DFT results

1. Hf3SSe2Te3 (R3, rhombohedral), isolated sheet, 2L: r²SCAN+D3(BJ) VBM depth below vacuum 4.9 eV
2. InGa2AlP4 (I-4, tetragonal), zinc-on-aluminum substitution, 1/5 substitution: HSE06 calculated widest DOS gap near the Fermi level E_F 2.263 eV, calculated E_LUMO − E_HOMO 0.000 eV
3. WC-type NbN, molybdenum-on-niobium substitution, 12.5% Mo doping: rev-vdW-DF2 electronic density of states near the Fermi level (within about 0.4 eV) 0.169 states/eV per atom
4. BaMn2C2 (I4/mmm, tetragonal), (100)-oriented surface, t_film = 8.9 Å: LDA calculated VBM–CBM gap 0.0 eV
5. NaMgCuF6 (P312, trigonal), neutral interstitial hydrogen, 27-atom supercell: PBEsol total spin moment per cell 5 μB, largest atomic spin magnetic moment 1.113 μB
6. Sc2GeSe (R-3m): PBEsol electronic density of states near the Fermi level (within about 0.2 eV) 0.246 states/eV per atom, Fermi-surface average of v_F 5.112 10⁵ m/s
7. Ta4Mo3 (P6/mmm, hexagonal): HSE12s+SOC calculated VBM–CBM gap 0.0 eV
8. SrAu2SnS4 (I222, orthorhombic), (100)-oriented surface, t_film = 6.5 Å: SevenNet-l3i5 (machine-learned potential) surface energy σ 0.2 J m⁻²